Computed values

formula, symmetry, case, functional, remark, result
α-gallium nitride, -, "(Li_Ga–S_N) defect complex, charge +1, spin 1, about Cs symmetry, nucleus: Li with 3 N at 1.88 to 2.13 Å, 1 S at 2.29 Å and 1 Ga at 2.69 Å, part of the defect, 2.12 Å from the atom with the most spin", DD-PBE0 on HSE06 geometries, "rough, as it's sensitive to the k-mesh", isotropic HFCC of ⁷Li 8.99 MHz; anisotropic ⁷Li hyperfine constant b (A∥ = a + 2b) 1.96 MHz
wurtzite aluminum nitride, -, "(B_Al–Li_Al) defect complex, charge -1, spin 1/2, about C1 symmetry, nucleus: Li with 3 N at 1.94 to 1.97 Å, part of the defect, 2.47 Å from the atom with the most spin", DD-PBE0 on HSE06 geometries, -, isotropic HFCC of ⁷Li -5.04 MHz; anisotropic ⁷Li hyperfine constant b (A∥ = a + 2b) 2.45 MHz; quadrupole coupling constant χ(⁷Li) -0.38 MHz; net spin within the atom's Voronoi cell 0.021 electrons
β-gallium oxide, "C2/m, No. 12", "(Li_Ga–V_O) defect complex, charge +2, spin 1, on the Ga site with 4 O at a mean 1.84 Å and the O site with 3 Ga at a mean 1.91 Å, about Cs symmetry, nucleus: Li with 3 O at 1.76 to 1.84 Å, part of the defect, 1.84 Å from the atom with the most spin", r2SCAN on HSE06 geometries, -, isotropic HFCC of ⁷Li -5.37 MHz; anisotropic ⁷Li hyperfine constant b (A∥ = a + 2b) 1.70 MHz; quadrupole coupling constant χ(⁷Li) -0.42 MHz; net spin within the atom's Voronoi cell -0.008 electrons
IGZO, "P2/m, No. 10", "(Li_Zn–Sn_Ga) defect complex, Ga and Zn ordered in rows, charge +1, spin 1/2, about C1 symmetry, nucleus: Li with 4 O at 1.91 to 2.14 Å, part of the defect, 2.14 Å from the atom with the most spin", HSE06, -, isotropic HFCC of ⁷Li -2.59 MHz; anisotropic ⁷Li hyperfine constant b (A∥ = a + 2b) 2.15 MHz; quadrupole coupling constant χ(⁷Li) -0.16 MHz; net spin within the atom's Voronoi cell -0.004 electrons; spin-up minus spin-down p occupation in the atom's PAW sphere -0.001 electrons